| Crystal | Symmetry | Case | Method | Remark | Result |
|---|---|---|---|---|---|
| Ba₇SrTi₈O₂₄(110) | I4mm | outermost layer a half layer of O, subsurface Ba₄Ti₄O₄, from the bulk band edges | DFT (r2SCAN) | - | electron affinity χ 4.12 eV |
| MgHgSe₂ | P3m1 | point defect N_Se, 1b site at fractional coordinates 1/3, 2/3, 0.11, optimal growth conditions for forming this defect | r2SCAN+rVV10 with HSE06 band edges | - | defect formation energy ΔHD,q (q = +3, EF = EV) 3.05 eV; defect formation energy ΔHD,q (q = +2, EF = EV) 3.45 eV; defect formation energy ΔHD,q (q = +1, EF = EV) 3.80 eV; defect formation energy ΔHD,q (q = -1, EF = EV) 3.83 eV |
| PbSnTe2 | R-3m | Te vacancy | r2SCAN+rVV10 with HSE06 band edges | further charges may be stable | transition level (2+/0) above Ev 0.40 eV; transition level (2+/0) below Ec 0.26 eV |
| double perovskite calcium magnesium tungstate(001) | - | outermost layer 2 O, subsurface MgW, from the bulk band edges | hybrid DFT (HSE06) | - | ionisation energy 7.65 eV |